## Cu adatom on Cu(110), ε_biax = +3%
transition-state theory on r²SCAN+rVV10 results
remark: not checked against measurements
rate per path of hopping in the easiest direction (25 °C): 6e+07 s⁻¹
rate per path of hopping in the easiest direction (100 °C): 5e+08 s⁻¹
rate per path of hopping in the easiest direction (250 °C): 5.5e+09 s⁻¹
rate per path of hopping in the easiest direction (400 °C): 2.1e+10 s⁻¹

## single Mo atom adsorbed on a pseudomorphic Pd bilayer on Ru(0001)
transition-state theory on r²SCAN+rVV10 results
remark: not checked against measurements; functionals disagree on its spin; the added element's arrangement is assumed
rate per path of hopping in the easiest direction (25 °C): 3.7e+10 s⁻¹
rate per path of hopping in the easiest direction (100 °C): 8.4e+10 s⁻¹

## one W adatom on pseudomorphic 2 ML W/Mo(110)
transition-state theory on r²SCAN+rVV10 results
remark: not checked against measurements; the added element's arrangement is assumed
rate per path of hopping in the easiest direction (25 °C): 0.00016 s⁻¹
rate per path of hopping in the easiest direction (100 °C): 0.26 s⁻¹
rate per path of hopping in the easiest direction (250 °C): 1200 s⁻¹
rate per path of hopping in the easiest direction (400 °C): 130000 s⁻¹

## a single Cu adatom on Ir(111) under 3% of biaxial compression
transition-state theory on r²SCAN+rVV10 results
remark: not checked against measurements; only a scale, as the barrier is under 3 kT
rate per path of hopping in the easiest direction (400 °C): 1.6e+11 s⁻¹